{"formula": "TaWMoP3", "sg": "R3", "xc": "DFT-PBEsol", "bulk elastic modulus [GPa]": 235}
{"formula": "NbOClBr2", "sg": "C2", "case": "-1.6% uniaxial strain along [100]", "xc": "HSE06+D3(BJ)", "calculated band gap [eV]": 3.19}
{"formula": "tetragonal BiBrO", "sg": "P4/nmm", "experiment": "band gap 2.87 eV", "xc": "r2SCAN+D3(BJ)", "calculated band gap [eV]": 2.56}
{"formula": "MgNiZn", "sg": "Imma", "case": "on the lattice of MgIrZn", "xc": "hybrid DFT (HSE06)", "density of states within about 0.2 eV of the Fermi energy [states/eV per atom]": 0.311}
{"formula": "Ca4Bi2O", "sg": "I4/mmm", "xc": "optB88-vdW", "calculated direct band gap [eV]": 1.101}
{"formula": "GeO₄Si", "sg": "Cmmm", "xc": "DFT (LDA)", "volume [Å^3/atom]": 8.4}
{"formula": "AuCa₂Pt", "sg": "P4/mmm", "xc": "PET-OMat-S (machine-learned potential)", "c44 [GPa]": 27.93, "Voigt-Reuss-Hill Poisson ratio ν_VRH": 0.323, "aggregate compressional wave velocity V_P [km/s]": 3.216, "v_t (polycrystal) [km/s]": 1.646, "Debye temperature from elastic wave velocities [K]": 193.5}
{"formula": "Ag₂FNaPo", "sg": "P4/mmm", "xc": "DFT-PBEsol", "volume [Å^3/atom]": 19.9}
{"formula": "Ge₃Si₅V₂W₂", "sg": "P4mm", "xc": "vdW-DF3-opt1", "volume [Å^3/atom]": 13.7}
{"formula": "Ir2CuZn", "sg": "P4mm", "case": "+1.5% uniaxial strain along [100]", "xc": "DFT (r2SCAN)", "volume [Å^3/atom]": 13.5}
{"formula": "Li₃NbS₃Te", "sg": "R3m", "case": "+2% biaxial strain in the (0001) plane, other dimensions held", "xc": "hybrid DFT (HSE06)", "calculated band gap [eV]": 3.12}
{"formula": "Bi₃Ga₂In₄P₃", "sg": "Pmm2", "xc": "r2SCAN+D4", "density of states within about 0.4 eV of the Fermi energy [states/eV per atom]": 0.089}
{"formula": "Ga4AlPAs4", "sg": "R3m", "xc": "TM", "harmonic mean of the directional hole effective masses [m0]": 0.165}
{"formula": "C₄MoNb₂W", "sg": "P3m1", "xc": "PET-OMat-S (machine-learned potential)", "volume [Å^3/atom]": 11.1}
{"formula": "NbSi₆W₂", "sg": "Fmmm", "xc": "PBEsol+DMFT", "max. long-lived d moment (PM state) [μ_B]": 0.073, "largest instantaneous d-shell magnetic moment [μ_B]": 1.694, "quasiparticle mass enhancement factor m*/m_b": 1.030}
{"formula": "S₂Sn₅Te₃", "sg": "Cm", "xc": "vdW-DF2", "remark": "doubtful: it relaxed to a cell whose proportions differ from the given one's by over 8%; without LO-TO splitting", "highest-frequency Γ mode without LO–TO splitting [1/cm]": 206}